ZnPdCa2(0001) surface in R3m, no. 160 | r2SCAN+rVV10 | specific surface energy: 0.38 J m⁻²
tetragonal YSi2(107) surface | DFT-r2SCAN | work function Φ: 3.89 eV; vs lab value: YSi2 (phase not stated): work function = 3 eV